DFT results

Crystal	Space group	Method	Distance to the next valence band [eV]
MgGaRhO4	P4_122	DFT-r2SCAN	0.06